First-principles data

formula, space group, system, functional, result
V5RhIn2, P-4m2, +4.5% shear strain between [100] and [001], r²SCAN-L, DOS near E_F (about ±0.2 eV) 0.726 states/eV per atom
Bi₂Ba₅OS, P4/mmm, -, SevenNet-0+D3(BJ) (machine-learned potential), elastic modulus C44 11.24 GPa; polycrystalline Poisson's ratio ν (Hill average) 0.315; v_L (polycrystal) 2.967 km s⁻¹; polycrystalline shear wave velocity 1.542 km s⁻¹; θ_D^el 153.7 K